Computed values

When B2 LuIr (Pm-3m) is calculated with r2SCAN+D4, the energy of formation is -1.02 eV/atom. In experiments on it, the formation enthalpy is -171 kJ/mol, or -0.886 eV/atom (298 K, high temperature calorimetry).

When Sn3HgCs2Se8 (P212121) is calculated with r2SCAN+D3, the energy of formation is -0.72 eV/atom.